Computed values

Q: What does DD-RSH-CAM give for interstitial B in InAl3P4 (P-43m) (an ordered alloy) (remark: a lower state may be missing; a charge may not be stable; this method missed its lab check on levels)?
A: The zero phonon line (hole capture at charge 0) is 1.82 eV, the relaxation energy (hole capture at charge 0) is 0.15 eV, the mean phonon energy (hole capture at charge 0) is 55 meV, the lower bound on the Huang Rhys factor (hole capture at charge 0) is 2.7, the classical barrier to nonradiative capture (hole capture at charge 0) is 4.81 eV and the emission peak if radiative (hole capture at charge 0) is 1.67 eV.

Task: estimate the r2SCAN with HSE06 band edges result for interstitial Fe in YAG (Y3Al5O12) (Ia-3d) (remark: a lower state may be missing; an unsure finite-size correction).
Answer: zero phonon line (electron capture at charge +3) 4.09 eV, relaxation energy (electron capture at charge +3) 1.11 eV, mean phonon energy (electron capture at charge +3) 74 meV, lower bound on the Huang Rhys factor (electron capture at charge +3) 15.0, classical barrier to nonradiative capture (electron capture at charge +3) 2.00 eV and emission width at 300 K (electron capture at charge +3) 0.71 eV

Task: estimate the DD-RSH-CAM result for Mo at an interstitial site (Mo$_{\mathrm{i}}$) in ordered In$_{0.25}$Al$_{0.75}$As (P$\bar{4}$3m) (ordered alloy) (remark: a lower state may be missing; this method missed its lab check on levels).
Answer: zero phonon line (hole capture at charge 0) 1.16 eV, relaxation energy (hole capture at charge 0) 0.17 eV, mean phonon energy (hole capture at charge 0) 34 meV, lower bound on the Huang Rhys factor (hole capture at charge 0) 4.9, classical barrier to nonradiative capture (hole capture at charge 0) 1.45 eV and emission peak if radiative (hole capture at charge 0) 0.99 eV

Task: estimate the DD-RSH-CAM result for Au at the Mg position (Au$_{\mathrm{Mg}}$) in ordered Mg$_{0.125}$Zn$_{0.875}$Se (F$\bar{4}$3m) (ordered alloy) (remark: this method missed its lab check on levels).
Answer: zero phonon line (electron capture at charge 0) 2.02 eV, relaxation energy (electron capture at charge 0) 0.24 eV, mean phonon energy (electron capture at charge 0) 24 meV, lower bound on the Huang Rhys factor (electron capture at charge 0) 9.9, classical barrier to nonradiative capture (electron capture at charge 0) 3.31 eV and emission peak if radiative (electron capture at charge 0) 1.78 eV

Q: What does HSE06 give for Rh on Cd's site in wurtzite CdSe (P63mc)?
A: The zero phonon line (electron capture at charge +1) is 1.37 eV, the relaxation energy (electron capture at charge +1) is 0.30 eV, the mean phonon energy (electron capture at charge +1) is 21 meV, the lower bound on the Huang Rhys factor (electron capture at charge +1) is 14.2, the classical barrier to nonradiative capture (electron capture at charge +1) is 0.93 eV and the emission peak if radiative (electron capture at charge +1) is 1.06 eV.

Task: estimate the DD-RSH-CAM result for interstitial Mo in GaAl3P4 (P-43m) (an ordered alloy) (remark: a lower state may be missing; this method missed its lab check on levels).
Answer: zero phonon line (hole capture at charge 0) 1.28 eV, relaxation energy (hole capture at charge 0) 0.16 eV, mean phonon energy (hole capture at charge 0) 45 meV, lower bound on the Huang Rhys factor (hole capture at charge 0) 3.7, classical barrier to nonradiative capture (hole capture at charge 0) 1.89 eV and emission peak if radiative (hole capture at charge 0) 1.12 eV

Q: What does HSE06 give for Si at the Se position (Si$_{\mathrm{Se}}$) in ordered Mg$_{0.25}$Zn$_{0.75}$Se (P$\bar{4}$3m) (ordered alloy)?
A: The zero phonon line (hole capture at charge -1) is 1.48 eV, the relaxation energy (hole capture at charge -1) is 0.57 eV, the mean phonon energy (hole capture at charge -1) is 23 meV, the classical barrier to nonradiative capture (hole capture at charge -1) is 0.36 eV, the emission peak if radiative (hole capture at charge -1) is 0.91 eV and the emission width at 300 K (hole capture at charge -1) is 0.42 eV.

Task: estimate the DD-RSH-CAM result for Ti at the In position (Ti$_{\mathrm{In}}$) in ordered In$_{0.5}$Al$_{0.5}$P (P$\bar{4}$m2) (remark: this method missed its lab check on levels).
Answer: zero phonon line (hole capture at charge -1) 1.82 eV, relaxation energy (hole capture at charge -1) 0.16 eV, mean phonon energy (hole capture at charge -1) 40 meV, lower bound on the Huang Rhys factor (hole capture at charge -1) 4.0, classical barrier to nonradiative capture (hole capture at charge -1) 4.23 eV and emission peak if radiative (hole capture at charge -1) 1.65 eV

Task: estimate the HSE06 result for vanadium (V, which isn't a vacancy) on Si's site in ZrSiO4 (I41/amd) (remark: this method missed its lab check on levels).
Answer: zero phonon line (electron capture at charge +1) 3.27 eV, relaxation energy (electron capture at charge +1) 1.10 eV, mean phonon energy (electron capture at charge +1) 98 meV, lower bound on the Huang Rhys factor (electron capture at charge +1) 11.3, classical barrier to nonradiative capture (electron capture at charge +1) 1.07 eV and emission peak if radiative (electron capture at charge +1) 2.17 eV

Q: What does r2SCAN with HSE06 band edges give for Ni at the Si position (Ni$_{\mathrm{Si}}$) in Si$_{2}$CN$_{4}$ (Aea2) (remark: this method missed its lab check on levels)?
A: The zero phonon line (hole capture at charge -2) is 2.98 eV, the relaxation energy (hole capture at charge -2) is 0.63 eV, the mean phonon energy (hole capture at charge -2) is 98 meV, the classical barrier to nonradiative capture (hole capture at charge -2) is 2.20 eV and the emission width at 300 K (hole capture at charge -2) is 0.60 eV.

Task: estimate the DD-RSH-CAM result for Ru at the Ga position (Ru$_{\mathrm{Ga}}$) in ordered Ga$_{0.875}$Al$_{0.125}$As (F$\bar{4}$3m) (ordered alloy, Wyckoff position 4a, coordinated by 4 As at an average distance of 2.46 Å).
Answer: zero phonon line (electron capture at charge +1) 1.02 eV